DFT results

| Compound | Symmetry | System | Functional | Remark | Top optical phonon [cm⁻¹] |
|---|---|---|---|---|---|
| MgRu<sub>2</sub>V | #225 | under an applied pressure of 10 GPa | PET-MAD-S 1.6 (machine-learned potential) | without LO-TO splitting | 370 |
| AuNiYZn | #160 | +2.25% (0001) biaxial strain | r2SCAN meta-GGA | without LO-TO splitting | 192 |